{"formula": "bare W(110)", "case": "Al atom (bonded to 3 C, and to 3 W of the surface) of intact adsorbed AlEt3, coverage 0.88 per nm²", "xc": "r²SCAN ΔSCF on r²SCAN+rVV10 geometries", "remark": "its lab check passed, but had no case like this; its calibration, in a metal, may not carry over; at best metastable, as a reacted form is lower", "Al 2p3/2 binding energy (referenced to the Fermi level, calibrated to one measured line) [eV]": 72.37}
{"formula": "clean Al(111) surface", "case": "surface Al atom (bonded to 8 Al, and to F of the adsorbate; level with the adsorbate-free surface's top heavy atom) beside the adsorbed product of the step WF5* → WF4* + F* (earlier: WF6 dissociates at its bond to F), adsorbate coverage of 0.91 per nm²", "xc": "PBEsol ΔSCF on r²SCAN+rVV10 geometries", "remark": "its lab check passed, but had no case like this; not fully relaxed in its magnetic state; may be in another magnetic state; the product may have lower forms", "Al 2p3/2 binding energy (referenced to the Fermi level, calibrated to one measured line) [eV]": 73.31, "binding energy offset of the aluminum 2p3/2 photoemission peak from the substrate's own peak [eV]": 0.66}